Simulation summary

HSE06 gives K₄Cu₄SeS₃ [Imm2, #44] (-1.2% biaxial strain in the (010) plane) a lowest optical phonon at the zone centre (negative if imaginary) of 57.96 cm⁻¹.

HSE06@PBE gives K4CdBi2 [R-3m] a computed smallest direct gap of 0.950 eV.

HSE06 predicts that Ba2In2O5 [P4/mmm] has a lowest optical phonon at the zone centre (negative if imaginary) of 45.12 cm⁻¹.

PBEsol predicts that In3NAsSb [P3m1] (remark: doubtful) has a phonon-limited resistivity at 300 K of 112 μΩ cm.

r²SCAN predicts that GaAl3N3P [Amm2] has a shear modulus (Hill average) of 91.57 GPa, a Young's modulus (Hill average) of 229.9 GPa, a Poisson's ratio (Hill average) of 0.256, a Vickers hardness (empirical estimate) of 13.83 GPa, a longitudinal speed of sound in a polycrystal of 8.752 km/s and a transverse speed of sound in a polycrystal of 5.016 km/s.

HSE06 predicts that Al3BN2As2 [Cm] has a computed band gap of 0.5 eV.

PBEsol gives CsSc2F7 [Cmmm] a hole mass (harmonic mean over directions) of 2.652 m_e, a shear modulus (Hill average) of 41.96 GPa, a Young's modulus (Hill average) of 107.6 GPa, a Poisson's ratio (Hill average) of 0.282, a longitudinal speed of sound in a polycrystal of 5.866 km/s and a transverse speed of sound in a polycrystal of 3.231 km/s.

r²SCAN predicts that Ca₁₀CuAg [I4/mmm, #139] (+2.4% biaxial strain in the (110) plane) has a lattice constant a of 5.358 Å, a lattice constant c of 31.36 Å, a density of 2.112 g/cm³, a mean distance to the nearest neighbour of 3.460 Å, a shortest distance from Ag to its first shell of neighbours of 3.198 Å and a longest distance from Ag to its first shell of neighbours of 3.198 Å.